Computed values

At the r2SCAN level, VCrGe2 (vanadium chromium germanide) in No. 4 shows a formation energy of -0.11 eV/atom.
At the r²SCAN+rVV10 level, ZrAg4As3 in P21/c shows a theoretical band gap of 0.00 eV.
According to r2SCAN, the (31-2) surface of VPd2 in C2/c has a work function of 4.52 eV.
According to r²SCAN+rVV10, Rb5Li5CdMn4Se10 in No. 8 has a formation energy of -1.28 eV/atom.